{"compound": "titanium nitride bromide (TiNBr)", "space_group": "R-3m", "system": "-3% uniaxial deformation along [11-20]", "method": "MACE-MPA-0+D3(BJ) (machine-learned potential)", "energy relative to the unstrained cell [meV/atom]": 4.957, "uniaxial stress, positive in tension [GPa]": -3.244}
{"compound": "L12 Co3Ti", "space_group": "Pm-3m", "system": "+1.5% equibiaxial strain in (001), other strain components zero", "method": "MACE-MPA-0 (machine-learned potential)", "energy relative to the unstrained cell [meV/atom]": 6.151, "mean in-plane stress, positive in tension [GPa]": 5.495}
{"compound": "ordered Al1.5Ga0.5SbBi", "space_group": "Fmm2", "system": "-2% uniaxial deformation along [010]", "method": "PET-OMat-S (machine-learned potential)", "energy relative to the unstrained cell [meV/atom]": 2.822, "uniaxial stress, positive in tension [GPa]": -1.420}
{"compound": "Sn2LiI5", "space_group": "C2", "system": "uniaxially strained by +2% along [100], zero transverse strain", "method": "PBEsol", "energy relative to the unstrained cell [meV/atom]": 0.987, "uniaxial stress, positive in tension [GPa]": 0.403}